Calculated properties

When interstitial B in α-quartz SiO2 (space group P3221) (with the pure elements as reservoirs) is calculated with r2SCAN with HSE06 band edges (remark: a lower state may be missing; not checked against measurements), the ΔH_f (E_F = E_VBM + E_g/2) is 3.51 eV and the favored charge state for the Fermi level at the gap center is 1 e.